First-principles data

TiN(100) with each replaced N exchanged for 2 O, 2.8 per nm², starting from the bare surface, recoil ejection of TiO3 from the surface, E_kick = 19.26 eV away from the surface along its normal, on TiO3 as a whole incl. bridging ligands, single run, 3 Ti-N and 8 O-Ti anchoring bonds, Ti 1.64 Å below the topmost atom, 0.71 nm² cell, 0 K / r2SCAN molecular dynamics / kinetic energy of the TiO3 along the normal (at 8.57 fs): 17.47 eV / kinetic energy of the TiO3 along the normal (at 17.62 fs): 13.76 eV / kinetic energy of the TiO3 along the normal (at 27.25 fs): 9.97 eV / kinetic energy of the TiO3 along the normal (at 39.85 fs): 6.62 eV / kinetic energy of the TiO3 along the normal (at 54.91 fs): 4.28 eV / kinetic energy of the TiO3 along the normal (at 76.51 fs): 2.58 eV